DFT (r2SCAN) run on Ba3Sn5 (Cmcm) finished: states at the Fermi level = 0.46 per eV per atom